{"formula": "IrSbSe", "sg": "Pca21", "case": "electrons", "xc": "r2SCAN + spin-orbit coupling", "remark": "The undoped crystal's own electrons and holes change the coefficient by 10 μV/K or more up to 10¹⁸ per cm³ at 900 K, and the second set's often at heavier doping and lower temperature too. Those values hang on the gap, and on giving electrons and holes the same relaxation time. r2SCAN usually makes a gap too narrow. HSE06 gives these bands a gap of 1.55 eV", "S (900 K, doping 1e+18 cm⁻³) [μV/K]": -575, "S (900 K, doping 1e+19 cm⁻³) [μV/K]": -422, "S (900 K, doping 1e+20 cm⁻³) [μV/K]": -241, "S (900 K, doping 1e+21 cm⁻³) [μV/K]": -134}
{"formula": "Ba3Ga2Ge4O14", "sg": "P321, #150", "xc": "DFT-r2SCAN", "elastic constant C11 [GPa]": 175, "elastic constant C12 [GPa]": 79.0, "elastic constant C13 [GPa]": 78.4, "elastic constant C33 [GPa]": 177, "elastic constant C44 [GPa]": 62.3, "elastic constant C14 [GPa]": -10.9}
{"formula": "TlBaAsS4", "sg": "P21/m", "xc": "r2SCAN+rVV10", "isochoric specific heat capacity (298 K) [J/g·K]": 0.295}
{"formula": "Ba2Ni5Ge4", "sg": "C2/m, #12", "xc": "DFT-r2SCAN", "ħω_p [eV]": 3.0, "root-mean-square Fermi velocity [×10⁶ m/s]": 0.34, "ħω_ln [meV]": 9.3, "coupling-weighted RMS phonon energy [meV]": 13, "Eliashberg function moment 2∫ω α²F(ω) dω [meV²]": 110, "phonon energy at which the cumulative electron-phonon coupling λ(ω) reaches half its total [meV]": 8.9}
{"formula": "Ca3Mg2Cu2As4", "sg": "P-3m1, #164", "xc": "HSE06 + spin-orbit coupling", "intrinsic Seebeck coefficient at 600 K with DOS scattering [μV/K]": 604, "intrinsic Seebeck coefficient at 900 K with DOS scattering [μV/K]": 436}
{"formula": "chalcopyrite AgInS2", "sg": "I-42d, #122", "xc": "DFT-r2SCAN", "hole polaron binding energy (Fröhlich model) [meV]": 26, "Fröhlich binding energy for electrons [meV]": 12}
{"formula": "CdInPSe", "sg": "R3m", "case": "holes", "xc": "HSE06 + spin-orbit coupling", "peak relaxation-time-normalized power factor at 300 K [×10¹⁰ W/(m K² s)]": 10, "peak relaxation-time-normalized power factor at 600 K [×10¹⁰ W/(m K² s)]": 33, "peak relaxation-time-normalized power factor at 900 K [×10¹⁰ W/(m K² s)]": 61}
{"formula": "Ba3SiO5", "sg": "I4/mcm, #140", "xc": "DFT-r2SCAN", "static ε_r": 22.9}
{"formula": "LaAuO3", "sg": "Pbcm, #57", "xc": "DFT-r2SCAN", "mean on-site force constant Φ_ii of La [N/m]": 164, "mean on-site force constant Φ_ii of Au [N/m]": 473, "mean on-site force constant Φ_ii of O [N/m]": 188}
{"formula": "Nd2WO6", "sg": "P212121, #19", "xc": "DFT-r2SCAN", "mean on-site force constant Φ_ii of Nd [N/m]": 211, "mean on-site force constant Φ_ii of W [N/m]": 629, "mean on-site force constant Φ_ii of O [N/m]": 210}
{"formula": "Ba3CrNb2O9", "sg": "P-3m1, #164", "case": "temperature: 300 K", "xc": "r2SCAN+U", "cutoff frequency for 50% of the phonon heat transport in 100 nm grains [cm-1]": 91, "cutoff frequency for 90% of the phonon heat transport in 100 nm grains [cm-1]": 349}
{"formula": "Rb2HgO2", "sg": "I4/mmm, #139", "case": "temperature: 300 K", "xc": "DFT-r2SCAN", "phonon frequency at which cumulative κ_lat reaches 50% of the total [cm-1]": 39, "phonon frequency at which cumulative κ_lat reaches 90% of the total [cm-1]": 85}